Calculated properties

HSE gives Fe4 O9 Rh2 [P-3c1, #165] a theoretical smallest direct band-gap energy E_g,dir of 2.24 eV. r²SCAN predicts that Bi1 I1 Li2 O5 [P1, #1] has a theoretical smallest direct band-gap energy E_g,dir of 2.20 eV.